Simulation summary

When the (10-10) surface of HfPtAl [P-62m] (6.1 Å film) is calculated with vdW-DF2, the work function φ is 4.31 eV.

When Cd_In (next to 11 Au and 1 In) in Au8In3 [C2/m, No. 12] (1 of 9 replaced) is calculated with HSE12, the density of states within about 0.4 eV of the Fermi energy is 0.223 states/eV per atom.

When Ca4H3F5 [P-43m, No. 215] is calculated with TM, the E_form is -2.75 eV/atom.

We ran r2SCAN on W3Ir2Ni [Amm2, No. 38] and found that its unit cell dimension a is 13.14 Å, its cell length b is 2.757 Å, its c-axis lattice parameter is 4.788 Å, its volumetric mass density is 19.04 g/cm3, its ⟨d_NN⟩ is 2.687 Å and its average distance d_avg from W to the 12 nearest atoms is 2.735 Å.

We ran r2SCAN on the (001) surface of Ni5Cu4 [I4/mmm] (3.5 Å film) (remark: doubtful) and found that its work function φ is 4.81 eV.

We ran r2SCAN on PdAu2Al6 [Immm, No. 71] and found that its unit cell dimension a is 4.235 Å, its cell length b is 5.976 Å, its c-axis lattice parameter is 12.66 Å, its volumetric mass density is 6.861 g/cm3, its ⟨d_NN⟩ is 2.557 Å and its minimum distance between any two atoms is 2.537 Å.

We ran HISS on AuZn4Ga(1 1 0) [P4/mmm, No. 123] (d_slab = 4.8 Å) (remark: doubtful) and found that its density of states within about 0.2 eV of the Fermi energy is 0.332 states/eV per atom.

When BaBr2 [P31m, No. 157] is calculated with r2SCAN, the unit cell dimension a is 8.539 Å and the c-axis lattice parameter is 4.879 Å.

We ran TPSSh on Ga_B (site 2 of 2) in β-CaB4O7 (1 of 16 replaced) and found that its calculated largest energy gap near the Fermi level is 7.336 eV and its calculated energy separation between the highest filled and lowest empty states is 7.336 eV.

When V_Sb^× (next to 1 Au, 1 Co and 2 Sb) in Co3AuSb12 [R-3, No. 148] (relative to the pure elements, supercell of 32 atoms) is calculated with r2SCAN, the formation energy E_f is 1.56 eV.

When CaCu4Zn4(1 0 1) [I4/m, No. 87] (d_slab = 11.4 Å) is calculated with HSE06 (remark: doubtful: it includes the strain energy of another functional's geometry), the E_surf is 1.09 J/m^2.

We ran r2SCAN on CaMg4Au2(0 0 1) [P42/mnm, No. 136] (d_slab = 6.7 Å) (remark: doubtful) and found that its density of states within about 0.2 eV of the Fermi energy is 0.494 states/eV per atom.